Simulation summary

Task: estimate the DFT (PBEsol) result for the Y-Pd-Pt-Al compound Y4PdPtAl2 (Pmm2, no. 25) (1:1 superlattice).
Answer: DOS within ~0.4 eV of E_F 0.921 states/eV per atom